Calculated properties

- low-density amorphous InGaZnO4 (5.24 g/cm³), In atom (bonded to 5 O at 2.05 to 2.22 Å), defect-free, quenched sample 1: r²SCAN with semicore states (remark: such values missed their lab check, which had only other elements; a learned potential made the glass) C_Q (e²qQ/h) of ¹¹⁵In -189 MHz